r²SCAN+rVV10 gives C7H9CuMo3N5O10 [P2_1/m] an average electron effective mass of 13.00 m_0.

r²SCAN+U gives Sr3Nb2VO9 [P-3m1] an average electron effective mass of 0.71 m_0.

r²SCAN predicts that AgAsO3 [C2/c] has an average electron effective mass of 0.39 m_0.

r²SCAN+rVV10 predicts that monoclinic germanium phosphide [C2/m] has an average electron effective mass of 0.43 m_0.

r²SCAN+rVV10 predicts that C10H4N2S6 [P-1] has an average electron effective mass of 9.70 m_0.

r²SCAN+rVV10 predicts that C12H14O4S [P2_1] has an average electron effective mass of 2.90 m_0.

r²SCAN predicts that KCu2VS4 [Ama2] has an average electron effective mass of 4.50 m_0.

r²SCAN+rVV10 predicts that C15H16O5 [P-1] has an average electron effective mass of 9.00 m_0.

r²SCAN+rVV10 gives C13H15NO5 [P-1] an average electron effective mass of 6.60 m_0.

r²SCAN predicts that Ba8Bi4O17 [I4mm] has an average electron effective mass of 0.61 m_0.

r²SCAN+rVV10 predicts that Rb6AlSb3 [P2_1/m] has an average electron effective mass of 0.25 m_0.

r²SCAN+rVV10 gives KAg3Cl4 [I-42m] an average electron effective mass of 0.33 m_0.

r²SCAN predicts that BaAg2CrS4 [I-42m] has an average electron effective mass of 2.30 m_0.

r²SCAN+rVV10 gives KSnBi [P6_3mc] an average electron effective mass of 0.14 m_0.

r²SCAN+U predicts that AcCoRhO6 [P312] has an average electron effective mass of 5.00 m_0.

r²SCAN gives CsTaB2O6 [Pmn2_1] an average electron effective mass of 0.80 m_0.

r²SCAN+rVV10 gives TeF6 [Pnma] an average electron effective mass of 1.10 m_0.

r²SCAN+U+rVV10 predicts that C5H6N2NiO6 [P-1] has an average electron effective mass of 3.40 m_0.

r²SCAN+U gives CdCrF6 [R-3] an average electron effective mass of 17.00 m_0.

r²SCAN gives Rb3CoRh2S6 [C2/m] an average electron effective mass of 0.57 m_0.

r²SCAN predicts that SrCa3Mg4Si8O24 [P2] has an average electron effective mass of 0.46 m_0.

r²SCAN predicts that avogadrite (potassium fluoroborate) [Pnma] has an average electron effective mass of 0.61 m_0.

r²SCAN predicts that PbMgZnF6 [P-31c] has an average electron effective mass of 0.64 m_0.

r²SCAN+U+rVV10 gives Rb2VI5 [Cm] an average electron effective mass of 41.00 m_0.

r²SCAN+U predicts that Ag2Co3(P2O7)2 [P-1] has an average electron effective mass of 0.86 m_0.

r²SCAN predicts that Li7Sr2CuN4 [Imm2] has an average electron effective mass of 0.38 m_0.

r²SCAN+rVV10 predicts that BeGa2Te4 [I-4] has an average electron effective mass of 0.43 m_0.

r²SCAN+rVV10 predicts that chalcopyrite copper gallium telluride [I-42d] has an average electron effective mass of 0.10 m_0.

r²SCAN predicts that Eu3GdV4O16 [C222] has an average electron effective mass of 32.00 m_0.

r²SCAN+rVV10 predicts that C4H7K3O12P2 [P-1] has an average electron effective mass of 6.70 m_0.

r²SCAN gives KNa2TlF6 [R3] an average electron effective mass of 0.91 m_0.

r²SCAN+rVV10 gives C16H13BrN2O4S [P-1] an average electron effective mass of 4.10 m_0.